Simulation summary

r2SCAN with HSE06's shift predicts that a-Zr₀.₅₃Mg₀.₄₇O₀.₇₉₇N₀.₄₈₉ (remark: a learned potential made the glass) has a theoretical Eg (Tauc) of 3.47 eV and a refractive index at 633 nm of 2.276.

r2SCAN with HSE06's shift gives a-Sb₃₁As₁₈S₄₁Se₁₀ (remark: a learned potential made the glass; this method failed a lab check: Tauc gap, between like materials) a theoretical Eg (Tauc) of 1.45 eV.

r2SCAN+rVV10 predicts that amorphous Si41Se59 (remark: a learned potential made the glass) has a ρ of 3.253 g/cc, an elastic modulus of 19.1 GPa, a mean coordination of 2.82, a bond length (mean) of 2.305 Å and a formation energy relative to the pure elements of -0.329 eV per atom.

r2SCAN with HSE06's shift gives amorphous In47Hf27Sn19W7 oxide (remark: a learned potential made the glass) a theoretical Eg (Tauc) of 3.37 eV and a refractive index at 633 nm of 2.083.

r2SCAN+rVV10 predicts that amorphous 50SiO₂–23.9BaO–8.7Al₂O₃–17.4ZrO₂ (mol%) (remark: a learned potential made the glass) has a ρ of 3.693 g/cc, an elastic modulus of 65.3 GPa, an avg. CN of cations of 5.14, a bond length (mean) of 2.136 Å and a formation energy relative to the pure elements of -3.23 eV per atom.

r2SCAN with HSE06's shift predicts that a-Si₀.₇Mg₀.₃O₁.₀₁₆N₀.₄₅₆ (remark: a learned potential made the glass) has a theoretical Eg (Tauc) of 5.28 eV and a refractive index at 633 nm of 1.703.

r2SCAN+rVV10 gives a-Ge₃₉Te₃₉S₂₂ (remark: a learned potential made the glass) a ρ of 4.741 g/cc, an elastic modulus of 26.0 GPa, a mean coordination of 2.76, a bond length (mean) of 2.524 Å and a formation energy relative to the pure elements of -0.0461 eV per atom.

r2SCAN+rVV10 predicts that a-Hf₀.₄La₀.₃₆Zr₀.₂₄O₀.₇₂₈N₀.₇₂₈ (remark: a learned potential made the glass) has a ρ of 7.426 g/cc, an elastic modulus of 118 GPa, an avg. CN of cations of 5.88, a bond length (mean) of 2.293 Å and a formation energy relative to the pure elements of -2.65 eV per atom.

r2SCAN with HSE06's shift predicts that amorphous Ge32Sb27Te27Se14 (remark: a learned potential made the glass) has a refractive index at 1550 nm of 4.867.

r2SCAN with HSE06's shift predicts that amorphous 80.2Ta₂O₅–19.8SrO (mol%) (remark: a learned potential made the glass) has a theoretical Eg (Tauc) of 4.71 eV and a refractive index at 633 nm of 2.076.

r2SCAN with HSE06's shift predicts that amorphous 68.1Ga₂O₃–31.9ZnO (mol%) (remark: a learned potential made the glass) has a refractive index at 633 nm of 1.896.

r2SCAN with HSE06's shift predicts that amorphous Hf61Si39 oxide (remark: a learned potential made the glass) has a theoretical Eg (Tauc) of 5.91 eV and a refractive index at 633 nm of 1.873.

r2SCAN with HSE06's shift predicts that amorphous Ge36Ag5Te59 (remark: a learned potential made the glass; this method failed a lab check: Tauc gap, between like materials) has a theoretical Eg (Tauc) of 0.451 eV.

r2SCAN+rVV10 gives amorphous 66.7SiO₂–21.3Y₂O₃–12B₂O₃ (mol%) (remark: a learned potential made the glass) a ρ of 3.329 g/cc, an elastic modulus of 75.7 GPa, an avg. CN of cations of 4.62, a bond length (mean) of 1.904 Å and a formation energy relative to the pure elements of -3.17 eV per atom.

DFT (r2SCAN) predicts that amorphous 75SiO₂–25ZrO₂ (mol%) (remark: a learned potential made the glass) has a static dielectric constant of 5.86.

r2SCAN+rVV10 predicts that a-Ge₃₄S₄₃Se₂₃ (remark: a learned potential made the glass) has a ρ of 3.247 g/cc, an elastic modulus of 17.2 GPa, a mean coordination of 2.67, a bond length (mean) of 2.286 Å and a formation energy relative to the pure elements of -0.262 eV per atom.